crystal	symmetry	case	theory	remark	result
tetragonal InAgCa₂	P4/mmm	-	r²SCAN	-	density of states within about 0.2 eV of the Fermi level 0.613 states/eV per atom
InSb	I41/amd	-	GGA-PBEsol	-	density of states within about 0.2 eV of the Fermi level 0.514 states/eV per atom; Drude plasma energy (mean over directions) 9.204 eV; Drude plasma energy (in the basal plane) 9.228 eV; Drude plasma energy (along c) 9.158 eV; resistivity times mean free path, ρλ (mean over directions) 7.695 10⁻¹⁶ Ω m²; resistivity times mean free path, ρλ (in the basal plane) 7.639 10⁻¹⁶ Ω m²
tetragonal LaGeAl₃	I4mm	-	GGA-PBEsol	-	density of states within about 0.2 eV of the Fermi level 0.368 states/eV per atom; shear modulus (Hill average) 25.86 GPa; Young's modulus (Hill average) 69.66 GPa; elastic constant C11 103.4 GPa; elastic constant C12 60.43 GPa; elastic constant C13 57.79 GPa
NiAs-type CuSn	-	+2.4% biaxial strain in (101̄0), no Poisson relaxation	LDA	-	density of states within about 0.2 eV of the Fermi level 0.346 states/eV per atom; mean Fermi velocity 11.40 10⁵ m/s
trigonal RuHf₂	P3̄m1	-	r2SCAN+rVV10	-	density of states within about 0.2 eV of the Fermi level 1.159 states/eV per atom
orthorhombic CuAl₂	Pmmm	-	HSE12s	doubtful: it relaxed to a cell whose proportions differ from the given one's by over 8%	density of states within about 0.2 eV of the Fermi level 0.280 states/eV per atom
triclinic AlAuIn₂Sb₂P₂	P1	cell parameters taken from In₂GaAlSb₂P₂	r²SCAN	-	density of states within about 0.2 eV of the Fermi level 0.558 states/eV per atom
trigonal WZrN	P31m	-	GGA-PBEsol	-	density of states within about 0.2 eV of the Fermi level 0.323 states/eV per atom; shear modulus (Hill average) 146.0 GPa; Young's modulus (Hill average) 370.5 GPa; elastic constant C11 459.6 GPa; elastic constant C12 143.3 GPa; elastic constant C13 188.1 GPa
BaZn4La	F-43m	-	HSE12	-	density of states within about 0.2 eV of the Fermi level 0.632 states/eV per atom
trigonal Rh₂Ru	P3̄m1	-	rev-vdW-DF2	-	density of states within about 0.2 eV of the Fermi level 1.087 states/eV per atom; mean Fermi velocity 5.428 10⁵ m/s
hexagonal NiTiP	P6₃/mmc	-	LDA	-	density of states within about 0.2 eV of the Fermi level 0.711 states/eV per atom
ZrVAg	P4/nmm	-	MS2	-	density of states within about 0.2 eV of the Fermi level 0.855 states/eV per atom